First-principles data

According to PBEsol, the (110) surface plane of B2 TiOs (Pm-3m, no. 221) (d_slab = 6.5 Å) has a mean distance to the nearest neighbour of 2.607 Å, a distance between the film's outermost nuclei of 4.348 Å and a shortest distance between two atoms of 2.561 Å. According to LDA, CSi2 (C2/m, no. 12) (remark: doubtful: it includes the strain energy of another functional's geometry) has an energy of formation of 0.22 eV per atom.